Simulation summary

Pd4AgZnI (P4/mmm) was studied in DFT-r2SCAN, where its ΔE<sub>f</sub> equals -0.10 eV atom⁻¹.
Li<sub>3</sub>As<sub>4</sub>O<sub>12</sub> (P-1) was studied in DFT-r2SCAN, where its shear modulus μ equals 48 GPa and its modulus of elasticity equals 124 GPa.
Nb<sub>3</sub>Ge<sub>5</sub>As(20-1) (C2) was studied in r2SCAN+rVV10, where its workfunction equals 4.50 eV.
SrZr<sub>3</sub>C<sub>2</sub>N<sub>2</sub>(0001) (R-3m) was studied in DFT-r2SCAN, where its molecular NH<sub>3</sub> adsorption energy (DFT, r2SCAN) equals -0.93 eV.
ThHfN<sub>2</sub>Te (I-4m2) was studied in DFT-HSE06, where its theoretical smallest valence-to-conduction band separation at the same k-point equals 2.28 eV.
Ca<sub>4</sub>Bi<sub>4</sub>UO<sub>13</sub> (P4/m) was studied in r2SCAN+rVV10, where its D<sub>calc</sub> equals 5.53 g cm⁻³, its energy relative to competing phases equals 174 meV atom⁻¹ and its cohesive energy (E<sub>coh</sub>) equals 5.14 eV atom⁻¹.
Within PBE0, Ba<sub>31</sub>O<sub>30</sub>(OH)Br (I4mm) is found to have a net magnetization of 0.00 μB/atom.
Within DFT-r2SCAN, BiAsO<sub>3</sub> (I4<sub>1</sub>md) is found to have a compression modulus of 22 GPa.
Within DFT-HSE06, NbCu<sub>2</sub>Au<sub>15</sub>In<sub>2</sub> (Pm) is found to have a volume per atom of 17.4 Å³ per atom.
ZnNi<sub>12</sub>O<sub>6</sub>(OH)<sub>8</sub>F<sub>6</sub> (C2/m) was studied in r2SCAN+U, where its surface energy weighted by Wulff facet area fractions equals 0.52 J m⁻², its Wulff area fraction of the main facet family equals 33 %, its Wulff shape flatness equals 1.33 and its sphericity of the Wulff shape equals 0.77.
A H interstitial defect (H<sub>i</sub>) in zinc-blende GaAs (F-43m) was studied in the study of a defect in HSE06 (with r2SCAN's lattice and size correction), where its E<sub>C</sub> − E<sub>D</sub> (HSE06) equals 0.38 eV and its deepest defect level from the nearest band edge (HSE06) equals 0.38 eV.
Re<sub>2</sub>Au<sub>5</sub>Al<sub>2</sub>Si<sub>2</sub> (I4/mmm) was studied in DFT-r2SCAN, where its compression modulus equals 182 GPa.
Within DFT-r2SCAN, NaWO3 (P4/mbm) is found to have a ΔE<sub>f</sub> of -2.29 eV atom⁻¹.
Au<sub>4</sub>AlS<sub>2</sub> (P-3) was studied in DFT-r2SCAN, where its net magnetization equals 0.00 μB/atom.
ErScNi(011) (Pmc2<sub>1</sub>) (non-spin-polarized) was studied in DFT-r2SCAN, where its E<sub>surf</sub> equals 1.32 J m⁻².
MoRuSi (Pnma) was studied in DFT-r2SCAN, where its volume per atom equals 13.9 Å³ per atom.
Ag<sub>8</sub>MnGa<sub>7</sub>O<sub>8</sub>S<sub>8</sub> (P1) was studied in DFT-r2SCAN, where its D<sub>calc</sub> equals 5.01 g cm⁻³, its energy relative to competing phases equals 115 meV atom⁻¹ and its cohesive energy (E<sub>coh</sub>) equals 3.88 eV atom⁻¹.
Within DFT-HSE06, rock-salt RaO is found to have a N<sub>v</sub>*K* (electrons, HSE06) of 3.5, a m<sub>e</sub>* (HSE06, lightest direction) of 0.49 m_0, a m<sub>e</sub>* (HSE06, heaviest direction) of 0.49 m_0, an assured N<sub>v</sub>*K* for electrons (HSE06) of 3.5, an assured DOS mass m<sub>d</sub>* for electrons from HSE06 of 1.14 m_0 and a minimum direct CB1–CB2 splitting near the CBM (HSE06, up to 5 eV) of 3.73 eV.
Within DFT-r2SCAN, CuAlSi<sub>2</sub>P<sub>4</sub> (I-42m) is found to have a shear modulus μ of 62 GPa and a modulus of elasticity of 155 GPa.
Li<sub>3</sub>Al<sub>2</sub>SbTe<sub>2</sub>Br<sub>2</sub> (I-4m2) was studied in DD-RSH-CAM with spin-orbit coupling, where its theoretical band gap E<sub>g</sub> equals 2.60 eV.
Within DFT-r2SCAN, the (102) surface of ScNb2Os4Al (P4/mmm) is found to have an E<sub>surf</sub> of 3.18 J m⁻².
Si<sub>3</sub>C<sub>2</sub>S<sub>2</sub> (P-4m2) was studied in r2SCAN+rVV10, where its D<sub>calc</sub> equals 2.82 g cm⁻³, its energy relative to competing phases equals 88 meV atom⁻¹ and its cohesive energy (E<sub>coh</sub>) equals 5.57 eV atom⁻¹.
BaLaPd<sub>2</sub> (Pmmn) was studied in r2SCAN, harmonic, where its frequency of the lowest-lying optic mode at the Brillouin-zone centre (r²SCAN, imaginary taken as negative) equals 36 cm-1, its r2SCAN frequency of the highest-lying Γ phonon before the LO-TO correction equals 120 cm-1, its min. cell-doubling phonon freq. (r2SCAN, imaginary as negative) equals 17 cm-1, its largest-magnitude imaginary frequency in the r2SCAN phonon spectrum (shown as negative, 0 if none) equals 0 cm-1, its upper limit of the r2SCAN phonon spectrum equals 133 cm-1 and its avg. phonon freq. (DFT, r2SCAN) equals 78 cm-1.
LiSr<sub>7</sub>Cu<sub>16</sub>O<sub>24</sub> (Pmm2) was studied in r2SCAN+U, where its net magnetization equals 0.01 μB/atom.